Task: estimate the mBEEF result for W5MoAl2 [P-4m2].
Answer: volume 14.9 Å³/atom

Q: What does OFR2 give for NiCo3 [Pm-3m]?
A: The volume is 10.4 Å³/atom.